Simulation summary

lithium hexafluoroplatinate(IV) (P42/mnm), neutral interstitial hydrogen atom (H_i), simulation box of 36 atoms by PBEsol → net spin magnetic moment per cell 1 μB, largest local magnetic moment (spin contribution) 0.283 μB
Mn-Co-Al compound Mn2CoAl (F-43m), zinc atom occupying an aluminum lattice site (ZnAl), dopant: Zn, 25% by vdW-DF-cx (remark: doubtful: the moment doesn't fit the electron count, so bands are partly filled on this k-mesh) → net spin magnetic moment per cell 28.87 μB, largest local magnetic moment (spin contribution) 3.239 μB
orthorhombic Ba2SiO4 (Pnma), V substituting for Si, 1 in 4 by r2SCAN+rVV10 → net spin magnetic moment per cell 1 μB, largest local magnetic moment (spin contribution) 0.716 μB
Sc2TaNbO8 (scandium tantalum niobium oxide) (P2), neutral niobium interstitial (Nb_i), simulation box of 24 atoms by mBJ → net spin magnetic moment per cell 1 μB, largest local magnetic moment (spin contribution) 1.585 μB
Mg3ZnO4 (Cm), Na substituting for Mg (site 1 of 3), 1 in 12 by LDA → net spin magnetic moment per cell 1 μB, largest local magnetic moment (spin contribution) 0.235 μB
LiCuAl2Se4 (lithium copper aluminum selenide) (I-42m), neutral lithium vacancy (VLi), simulation box of 32 atoms by WC (remark: doubtful) → net spin magnetic moment per cell 0.325 μB, largest local magnetic moment (spin contribution) 0.059 μB
AcScO3 (actinium scandium oxide) (Imma), strontium atom occupying an actinium lattice site (SrAc), 1 out of 8 by OFR2 (remark: doubtful: the moment doesn't fit the electron count, so bands are partly filled on this k-mesh) → net spin magnetic moment per cell 0.780 μB, largest local magnetic moment (spin contribution) 0.050 μB
Ga6As5Sb (P3m1), neutral gallium vacancy (VGa) (site 2 of 6), simulation box of 36 atoms by LDA (remark: doubtful: the moment doesn't fit the electron count, so bands are partly filled on this k-mesh) → net spin magnetic moment per cell 0.533 μB, largest local magnetic moment (spin contribution) 0.116 μB
KNaAl2Si2 (potassium sodium aluminum silicide) (P4mm), neutral aluminum vacancy (VAl), simulation box of 48 atoms by r2SCAN (remark: doubtful: the moment doesn't fit the electron count, so bands are partly filled on this k-mesh) → net spin magnetic moment per cell 0.505 μB, largest local magnetic moment (spin contribution) 0.052 μB
AcCd2BiO6 (actinium cadmium bismuth oxide) (R3), gallium atom occupying a cadmium lattice site (GaCd) (site 2 of 2), 1 out of 6 by RS-DDH (remark: doubtful) → net spin magnetic moment per cell 0.500 μB, largest local magnetic moment (spin contribution) 0.097 μB
zinc-blende carborundum, vanadium atom occupying a silicon lattice site, dopant: V, 3.7% by TM → net spin magnetic moment per cell 0.959 μB, largest local magnetic moment (spin contribution) 0.824 μB
Cu6MnWSe8 (copper manganese tungsten selenide) (P-4m2), neutral selenium vacancy (VSe) (next to 3 Cu and 1 Mn), simulation box of 32 atoms by r2SCAN → net spin magnetic moment per cell 8 μB, largest local magnetic moment (spin contribution) 4.167 μB
zinc orthosilicate phase II, manganese atom occupying a zinc lattice site (MnZn), 1 out of 12 by PBEsol+SOC → net spin magnetic moment per cell 4.999 μB, largest local magnetic moment (spin contribution) 4.403 μB, max. abs. orbital moment on a single atom 0.001 μB
Cd3PbSe2Te2 (Cm), arsenic atom occupying a tellurium lattice site (AsTe) (next to 4 Cd), 1 out of 8 by LDA (remark: doubtful) → net spin magnetic moment per cell 0.002 μB, largest local magnetic moment (spin contribution) 0.000 μB
MgZn2O3 (magnesium zinc oxide) (Amm2), copper atom occupying a zinc lattice site (CuZn) (site 3 of 4), 1 out of 8 by MS0 → net spin magnetic moment per cell 1 μB, largest local magnetic moment (spin contribution) 0.684 μB
MgZnS2 (magnesium zinc sulfide) (P3m1), gold atom occupying a magnesium lattice site (AuMg), 1 out of 9 by HSE06 → net spin magnetic moment per cell 1 μB